Simulation summary

Formula; Symmetry; Case; Method; Remark; Result
wurtzite aluminum nitride; -; hafnium–silicon defect pair (Hf_{Al}–Si_{Al}); r²SCAN; -; "charge-state transition level (+2/+1) referenced to the VBM 3.75 eV; charge-state transition level (+1/0) referenced to the VBM 4.08 eV; charge-state transition level (0/-1) referenced to the VBM 4.35 eV"
NiTi4S8; C2/m; (100) face, terminated by half a layer of S, with half a layer of Ti, half a layer of Ti, half a layer of S and S beneath; r²SCAN; -; outward relaxation of surface S atoms relative to the slab center -0.01 Å
(TaxRu1−x)2O5 (x = 0.9375); C2/c; random substitutional alloy; HSE06; -; calculated electronic band gap 2.6 eV
Na3Tm2InSe6; C2/m; Sn on In's site; HSE06; 4f levels left out; "charge-state transition level (+1/0) referenced to the VBM 1.23 eV; charge-state transition level (+1/0) under the CBM 0.98 eV; charge-state transition level (0/-1) referenced to the VBM 1.29 eV; charge-state transition level (0/-1) under the CBM 0.91 eV"
boron carbide (B4C); Cm; sulfur substituting for carbon (S_{C}), on the 2a site, fractional coordinates 0.2, 0, 0.99; DD-RSH-CAM; -; "charge-state transition level (+2/0) referenced to the VBM 1.96 eV; charge-state transition level (+2/0) under the CBM 2.06 eV; charge-state transition level (0/-1) referenced to the VBM 3.19 eV; charge-state transition level (0/-1) under the CBM 0.84 eV; charge-state transition level (-1/-2) referenced to the VBM 3.39 eV; charge-state transition level (-1/-2) under the CBM 0.63 eV"
GaAl3As4; P-43m; hydrogen at an interstitial site (H_{i}), under the most favorable growth conditions for the defect; r²SCAN with HSE06 band edges; -; defect formation enthalpy with the Fermi energy at midgap 2.06 eV
barium magnesium tantalate (Ba3MgTa2O9); P-3m1; (10-10) face, terminated by half a layer of BaMgO, with 2 O beneath, from the bulk band edges; HSE06; -; ionization potential (IP) 5.7 eV
Sc3Sb2Te; Immm; (010) surface, ending in Sc3Sb2Te over Sc3Sb2Te; r²SCAN+rVV10; -; "outward relaxation of surface Sb atoms relative to the slab center 0.14 Å; outward relaxation of surface Sc atoms relative to the slab center -0.17 Å; outward relaxation of surface Te atoms relative to the slab center 0.18 Å"
Bi2Te1.867Se1.133; R-3m; random substitutional alloy; r²SCAN+rVV10; -; "mixing energy per atom (ΔE_mix) 12.5 meV per atom; solid-solution interaction parameter W 0.089 eV per shared site; theoretical density 7.52 g cm⁻³; volume expansion relative to Vegard's rule 0.7 %"
BaHfSi3O9; P-6c2; erbium substituting for barium (Er_{Ba}); r²SCAN with HSE06 band edges; -; "N_unpaired (excluding 4f, q = +1) 0.00; N_unpaired (excluding 4f, q = 0) 1; N_unpaired (excluding 4f, q = -1) 0.00"
TlPt2Se3; P-3m1; chlorine substituting for selenium (Cl_{Se}); r²SCAN with HSE06 band edges; -; full width at half maximum of the emission band at 300 K for hole capture at charge 0 0.26 eV
Zr6MnSe2; P-62m; (10-10) face, Zr-terminated, with Se, Zr and Zr2Mn beneath; r²SCAN; -; surface energy γ 1.1 J m-2